* BiBS3O12 (C2/c): r2SCAN shifted to the HSE06 gap onset of direct absorption at 1 per μm 6.18 eV, calculated onset above band gap 0.01 eV, onset of direct absorption at 10 per μm 6.31 eV, direct absorption at 589 nm 0.00 per μm, efficiency of an ideal solar cell 0.5 μm thick by direct absorption 0.0 %
* KSrPS4 (Pnma): r2SCAN+rVV10 electron density of states mass 2.5 m_e, effective density of conduction states at 300 K 9.9e+19 per cm³, distance to the next conduction band 0.00 eV, hole mass 1.3 m_e, hole density of states mass 3.0 m_e, effective density of valence states at 300 K 1.3e+20 per cm³
* KTl2V3F12 (R-3m): r2SCAN+U shifted to the HSE06 gap onset of direct absorption at 1 per μm 3.47 eV, calculated onset above band gap 0.35 eV, onset of direct absorption at 10 per μm 6.99 eV, direct absorption at 589 nm 0.00 per μm, efficiency of an ideal solar cell 0.5 μm thick by direct absorption 1.1 %
* Hf4CTe5 (C2/m): DFT (r2SCAN) electrons per atom (filled shells, Hf 5d) 2.9, electrons per atom (filled shells, C 2p) 3.4, band centre from the Fermi level (filled shells, C 2p) -3.63 eV, electrons per atom (filled shells, Te 5s) 1.8, band centre from the Fermi level (filled shells, Te 5s) -11.21 eV, electrons per atom (filled shells, Te 5p) 4.3
* Rb8Fe2O7 (P21/c): r2SCAN+U elastic constant (C44) 14.3 GPa, elastic constant (C55) 13.7 GPa, elastic constant (C66) 15.6 GPa, elastic constant (C15) 2.8 GPa, elastic constant (C25) -0.5 GPa, elastic constant (C35) 1.2 GPa
* La3Mg2Ag4 (C2/m): DFT (r2SCAN) electrons per atom (filled shells, La 5d) 2.5, band centre from the Fermi level (filled shells, La 5d) -1.64 eV, electrons per atom (filled shells, La 4f) 0.1, band centre from the Fermi level (filled shells, La 4f) -1.42 eV, electrons per atom (filled shells, Ag 4d) 9.8, band centre from the Fermi level (filled shells, Ag 4d) -5.13 eV
* SrIr2GaSn (P4/nmm): DFT (r2SCAN) elastic constant (C11) 174 GPa, elastic constant (C12) 80.8 GPa, elastic constant (C13) 101 GPa, elastic constant (C33) 163 GPa, elastic constant (C44) 24.9 GPa, elastic constant (C66) 38.0 GPa
* Sc12Fe6Sn (Im-3): DFT (r2SCAN) mean spins with what they induce (Fe) 1.29 μB
* C4H8CuN2O6 (P21/c): r2SCAN+rVV10 shear modulus 6.0 GPa, Young's modulus 16.4 GPa, Poisson ratio 0.36, density 1.88 g/cm³, hydrostatic bulk modulus 16.9 GPa, universal anisotropy index 6.0
* C12H18NiO4 (P-1): r2SCAN+rVV10 calculated band gap 1.9 eV
* C13H11ClO4 (P-1): r2SCAN+rVV10 shifted to the HSE06 gap onset of direct absorption at 1 per μm 3.52 eV, calculated onset above band gap 0.33 eV, onset of direct absorption at 10 per μm 3.53 eV, direct absorption at 589 nm 0.00 per μm, efficiency of an ideal solar cell 0.5 μm thick by direct absorption 1.0 %
* RbLiYCl5 (C2/c): r2SCAN+rVV10 electron mass (at 3° from c) 0.74 m_e, electron mass (at 3° from the normal to the bc plane) 6.4 m_e, electron mass (along b) 26 m_e
* AgGaP2S6 (C2): r2SCAN+rVV10 volume 21 Å³ per atom
* NH4ZnBP2O8 (P-1): DFT (r2SCAN) shear modulus 21.4 GPa, Young's modulus 55.4 GPa, Poisson ratio 0.30, density 2.68 g/cm³, hydrostatic bulk modulus 44.1 GPa, universal anisotropy index 2.3; vs experiment: density 2.687 g/cm³ (triclinic, X-ray density)
* Mg8NiRh2 (C2/m): DFT (r2SCAN) formation energy -0.2 eV per atom
* Cs2ZnPdCl6 (I4/mmm): hybrid DFT (HSE06) calculated least direct gap 2.72 eV, calculated band gap with spin-orbit coupling 2.39 eV
* Hf3Co2 (Immm): DFT (r2SCAN) calculated band gap 0.0 eV
* LaNiBN (P4/nmm): DFT (r2SCAN) states at the Fermi level 0.44 per eV per atom
* SrMgZn (P21/c): DFT (r2SCAN) volume 28 Å³ per atom
* CaIn2I8 (C2/m): r2SCAN+rVV10 field gradient Vzz (Ca) 0.51 ×10²¹ V/m², field gradient's asymmetry (Ca) 0.37, quadrupole coupling size (Ca) 0.500 MHz, highest NQR line (Ca) 0.106 MHz, field gradient Vzz (In) -5.05 ×10²¹ V/m², field gradient's asymmetry (In) 0.73
* La2Ni3GaSi4 (P-4m2): DFT (r2SCAN) interband ε2 (3 eV) 14, interband ε2 (5 eV) 13
* Tl3PaV2Te6 (C2/m): r2SCAN+rVV10 electron mass (at 5° from the normal to the ab plane) 24 m_e, electron mass (along b) 40 m_e, electron mass (at 5° from a) 46 m_e
* BaPt2Sn2 (P21/m): DFT (r2SCAN) width of hyperbolic range 0.00 eV, mean interband ε2 from 800 to 2500 nm 39
* Tl4CePu3Se8 (R-3m): r2SCAN+rVV10 formation energy -1.4 eV per atom